{"formula": "BaCuScTe3", "sg": "Cmcm", "xc": "an independent-particle absorption spectrum (r2SCAN, shifted to HSE06's gap)", "remark": "by direct transitions alone, 0.39 eV above the indirect gap", "threshold energy hν for an absorption coefficient of 1 per micron [eV]": 1.30}
{"formula": "Hg2Ti2O(PO4)2", "sg": "I4/m", "xc": "r2SCAN+rVV10", "density [g/cm³]": 4.92, "E_hull (compound itself excluded from the hull) [meV per atom]": 86, "cohesive energy per atom [eV/atom]": 5.36}
{"formula": "Hg2Nb2O7", "sg": "P41212", "xc": "r2SCAN meta-GGA", "ion-clamped dielectric constant": 6.75, "lowest zone-centre optical mode frequency [cm-1]": -78, "highest zone-centre vibrational frequency including the LO shift [cm-1]": 881}
{"formula": "CsCuZrSe3", "sg": "Cmcm", "xc": "r2SCAN+rVV10", "remark": "without LO-TO splitting", "top zone-centre optical mode [cm-1]": 233}